Calculated properties

r2SCAN shifted to the HSE06 gap run on HoPaN2Se (I4mm, #107) (remark: 4f levels left out) finished: calculated energy difference ΔE (absorption onset minus band gap) = 0.09 eV, optical absorption edge at 10 μm⁻¹ (direct transitions only) = 2.97 eV, α_direct at λ = 589 nm = 0.00 per μm, theoretical maximum power conversion efficiency of a 0.5 μm thick solar cell from direct absorption = 9.0 %